Al(CH$_{3}$)$_{3}$_ads on platinum (111) | detailed balance with unit sticking on optB88-vdW//rev-vdW-DF2 (remark: the same calculation in rev-vdW-DF2 missed its lab check on binding energies; a bond is so stretched that an adsorbate may be little more than its pieces) | log10 of the desorption rate constant in s⁻¹ (200 °C): -8.7 | log10 of the desorption rate constant in s⁻¹ (300 °C): -3.9 | log10 of the desorption rate constant in s⁻¹ (400 °C): -0.6
Al(C2H5)2(dmap) adsorbed on Al/Cu-terminated η2-CuAl(001) (axes b < c < a), dmap: 1-dimethylamino-2-propoxide | detailed balance with unit sticking on optB88-vdW//rev-vdW-DF2 (remark: the same calculation in rev-vdW-DF2 missed its lab check on binding energies) | log10 of the desorption rate constant in s⁻¹ (200 °C): -3.9 | log10 of the desorption rate constant in s⁻¹ (300 °C): 0.1 | log10 of the desorption rate constant in s⁻¹ (400 °C): 2.9
NH$_{3}$* on Al/Cu-terminated θ-CuAl$_{2}$(101) | detailed balance with unit sticking on RPBE//rev-vdW-DF2 (remark: the same calculation in rev-vdW-DF2 missed its lab check on binding energies) | log10 of the desorption rate constant in s⁻¹ (200 °C): 11.1 | log10 of the desorption rate constant in s⁻¹ (300 °C): 11.8 | log10 of the desorption rate constant in s⁻¹ (400 °C): 12.3
PH$_{3}$_ads on rhodium (100) | detailed balance with unit sticking on r2SCAN+rVV10//rev-vdW-DF2 (remark: the same calculation in rev-vdW-DF2 missed its lab check on binding energies) | log10 of the desorption rate constant in s⁻¹ (200 °C): -5.2 | log10 of the desorption rate constant in s⁻¹ (300 °C): -1.7 | log10 of the desorption rate constant in s⁻¹ (400 °C): 0.8
Al(C2H5)3 adsorbed on Al-terminated NiAl(100) | detailed balance with unit sticking on r2SCAN+rVV10//rev-vdW-DF2 (remark: the same calculation in rev-vdW-DF2 missed its lab check on binding energies; some starts fell apart, so it may be short-lived) | log10 of the desorption rate constant in s⁻¹ (200 °C): 0.8 | log10 of the desorption rate constant in s⁻¹ (300 °C): 3.9 | log10 of the desorption rate constant in s⁻¹ (400 °C): 6.0
Al(C$_{2}$H$_{5}$)$_{2}$I on the mixed aluminum/scandium-terminated Al$_{3}$Sc (111) surface | detailed balance with unit sticking on rev-vdW-DF2 (remark: this method missed its lab check on binding energies; an adsorbate has partly split; some starts fell apart, so it may be short-lived) | log10 of the desorption rate constant in s⁻¹ (300 °C): 0.5
HCHO adsorbed on Al-terminated Ni2Al3(10-11) | detailed balance with unit sticking on r2SCAN+rVV10//rev-vdW-DF2 (remark: the same calculation in rev-vdW-DF2 missed its lab check on binding energies) | log10 of the desorption rate constant in s⁻¹ (200 °C): -11.4 | log10 of the desorption rate constant in s⁻¹ (300 °C): -6.4 | log10 of the desorption rate constant in s⁻¹ (400 °C): -2.9
SiFI3(ads) on Mo5Si3(110) with Si termination | detailed balance with unit sticking on r2SCAN+rVV10//rev-vdW-DF2 (remark: the same calculation in rev-vdW-DF2 missed its lab check on binding energies) | log10 of the desorption rate constant in s⁻¹ (200 °C): 9.6 | log10 of the desorption rate constant in s⁻¹ (300 °C): 10.8 | log10 of the desorption rate constant in s⁻¹ (400 °C): 11.6
Mo(CH$_{2}$CHCHCH$_{2}$)$_{3}$_ads on molybdenum (110) | detailed balance with unit sticking on RPBE//rev-vdW-DF2 (remark: the same calculation in rev-vdW-DF2 missed its lab check on binding energies; some starts fell apart, so it may be short-lived) | log10 of the desorption rate constant in s⁻¹ (200 °C): -21.0 | log10 of the desorption rate constant in s⁻¹ (300 °C): -13.9 | log10 of the desorption rate constant in s⁻¹ (400 °C): -9.0
SiI$_{3}$CH$_{2}$CHCH$_{2}$ on the mixed cobalt/silicon-terminated CoSi$_{2}$ (110) surface | detailed balance with unit sticking on optB88-vdW//rev-vdW-DF2 (remark: the same calculation in rev-vdW-DF2 missed its lab check on binding energies) | log10 of the desorption rate constant in s⁻¹ (200 °C): 1.6 | log10 of the desorption rate constant in s⁻¹ (300 °C): 4.9 | log10 of the desorption rate constant in s⁻¹ (400 °C): 7.1
AlClF$_{2}$ on the Al-terminated (110) surface of D0₂₃ ZrAl$_{3}$ | detailed balance with unit sticking on rev-vdW-DF2 (remark: this method missed its lab check on binding energies) | log10 of the desorption rate constant in s⁻¹ (200 °C): -6.9 | log10 of the desorption rate constant in s⁻¹ (300 °C): -2.7 | log10 of the desorption rate constant in s⁻¹ (400 °C): 0.2
cyclo[CH$_{2}$CH$_{2}$CH$_{2}$CH$_{2}$CH$_{2}$CH$_{2}$] on C49 TiSi$_{2}$(021) with Si termination (cell axes ordered a < c < b) | detailed balance with unit sticking on r2SCAN+rVV10//rev-vdW-DF2 (remark: the same calculation in rev-vdW-DF2 missed its lab check on binding energies) | log10 of the desorption rate constant in s⁻¹ (200 °C): 11.5 | log10 of the desorption rate constant in s⁻¹ (300 °C): 12.1 | log10 of the desorption rate constant in s⁻¹ (400 °C): 12.4
NiCl2 adsorbed on Ni/Si-terminated NiSi(010) (axes b < a < c) | detailed balance with unit sticking on rev-vdW-DF2 (remark: this method missed its lab check on binding energies; some starts fell apart, so it may be short-lived) | log10 of the desorption rate constant in s⁻¹ (200 °C): -23.1 | log10 of the desorption rate constant in s⁻¹ (300 °C): -16.1 | log10 of the desorption rate constant in s⁻¹ (400 °C): -11.3
AlCl3 on the (111) surface of nickel | detailed balance with unit sticking on rev-vdW-DF2 (remark: this method missed its lab check on binding energies; some starts fell apart, so it may be short-lived) | log10 of the desorption rate constant in s⁻¹ (200 °C): -2.6 | log10 of the desorption rate constant in s⁻¹ (300 °C): 0.6 | log10 of the desorption rate constant in s⁻¹ (400 °C): 2.8
HfF$_{3}$ bound to the Si-terminated (210) face of HfSi (unit cell with b < c < a) | detailed balance with unit sticking on rev-vdW-DF2 (remark: this method missed its lab check on binding energies) | log10 of the desorption rate constant in s⁻¹ (200 °C): -16.2 | log10 of the desorption rate constant in s⁻¹ (300 °C): -10.3 | log10 of the desorption rate constant in s⁻¹ (400 °C): -6.2
HfCp2Cl2 adsorbed on Hf/N-terminated HfN(100) | detailed balance with unit sticking on RPBE//rev-vdW-DF2 (remark: the same calculation in rev-vdW-DF2 missed its lab check on binding energies) | log10 of the desorption rate constant in s⁻¹ (200 °C): 11.3 | log10 of the desorption rate constant in s⁻¹ (300 °C): 12.3 | log10 of the desorption rate constant in s⁻¹ (400 °C): 13.0
NO on the mixed silicon/titanium-terminated Ti$_{5}$Si$_{3}$ (0001) surface | detailed balance with unit sticking on r2SCAN+rVV10//rev-vdW-DF2 (remark: the same calculation in rev-vdW-DF2 missed its lab check on binding energies; run without spin, with rev-vdW-DF2's change with spin added; the program warned about an electronic state) | log10 of the desorption rate constant in s⁻¹ (200 °C): -33.9 | log10 of the desorption rate constant in s⁻¹ (300 °C): -25.0 | log10 of the desorption rate constant in s⁻¹ (400 °C): -18.9
Al/Ru-terminated RuAl(110) with adsorbed cyclo-CH(CH$_{2}$CH$_{3}$)CH$_{2}$CH$_{2}$CH$_{2}$CH$_{2}$ | detailed balance with unit sticking on r2SCAN+rVV10//rev-vdW-DF2 (remark: the same calculation in rev-vdW-DF2 missed its lab check on binding energies; the slab's lower magnetic state isn't used) | log10 of the desorption rate constant in s⁻¹ (200 °C): 5.3 | log10 of the desorption rate constant in s⁻¹ (300 °C): 7.4 | log10 of the desorption rate constant in s⁻¹ (400 °C): 8.9
SiBr$_{2}$Cl$_{2}$ adsorbate on the Si-terminated (021) surface of ZrSi$_{2}$ (axis setting c < a < b) | detailed balance with unit sticking on rev-vdW-DF2 (remark: this method missed its lab check on binding energies) | log10 of the desorption rate constant in s⁻¹ (200 °C): 12.7 | log10 of the desorption rate constant in s⁻¹ (300 °C): 13.4 | log10 of the desorption rate constant in s⁻¹ (400 °C): 13.8